Calculated properties

tetragonal YTaAl (100) surface (#129), 6.1 Å slab by DFT-r2SCAN -> average nearest-neighbour interatomic distance 2.810 angstrom, slab thickness d between the centres of the outermost atoms 4.183 angstrom, shortest interatomic distance 2.657 angstrom
rhombohedral ordered AlP0.6As0.2Sb0.2 (11-20) surface (#160), 6.0 Å slab by DFT-HSE06 -> average nearest-neighbour interatomic distance 2.390 angstrom, slab thickness d between the centres of the outermost atoms 4.993 angstrom, shortest interatomic distance 2.318 angstrom
monoclinic In3Ga3SSe5 (#8), 2D slab, layer count 1 by HSE06+D3 -> average nearest-neighbour interatomic distance 2.489 angstrom, distance between the outermost atomic planes 5.419 angstrom, lattice parameter a 3.852 angstrom, cell parameter along the b axis 20.08 angstrom
rhombohedral Sc4Au2CuGa (11-20) surface (#166), 11.7 Å slab by DFT-r2SCAN -> average nearest-neighbour interatomic distance 2.800 angstrom, slab thickness d between the centres of the outermost atoms 9.977 angstrom, shortest interatomic distance 2.699 angstrom